Calculated properties

PdTe2 [P-3m1], B substituting for Te, 1 in 18 by DFT (LDA) → density of states within about 0.4 eV of the Fermi energy 0.495 states/eV per atom
Sc2Ni2Si [Immm], (100) surface, 7.8 Å film by DFT (LDA) (remark: doubtful: it includes the strain energy of another functional's geometry) → surface energy σ 1.98 J/m^2
Ba<sub>3</sub>ZrRu<sub>2</sub>O<sub>9</sub> [P6<sub>3</sub>/mmc, #194], bismuth replacing ruthenium, 1 in 4 by r2SCAN+D3(BJ) → density of states within about 0.4 eV of the Fermi energy 0.401 states/eV per atom
CsAlSe2 [C2/c], (100) surface, 10.6 Å film by DFT-HSE06 → mean nearest-neighbour (NN) spacing 2.675 angstrom, film thickness (nucleus to nucleus) 9.619 angstrom, shortest interatomic distance 2.367 angstrom
Sc<sub>5</sub>Sb<sub>3</sub>S [P-31m, #162], nitrogen replacing sulfur, 1 in 6 by DFT-r2SCAN → substitution energy 0.64 eV
Ti<sub>2</sub>NbRuAl<sub>4</sub> [Pmmm, #47], neutral hydrogen interstitial, 32-atom cell, from the pure elements by MACE-MPA-0 (machine-learned potential) → formation energy E<sub>f</sub> 0.00 eV
PuCl<sub>3</sub>(0001) slab [P6<sub>3</sub>/m, #176], 10.4 Å film by DFT-PBEsol (remark: doubtful) → workfunction 5.21 eV
YCuF<sub>6</sub> [R-3, #148], neutral fluorine-site vacancy, 32-atom cell, from the pure elements by DFT-HSE06 (remark: doubtful: it includes the strain energy of another functional's geometry) → formation energy E<sub>f</sub> 1.59 eV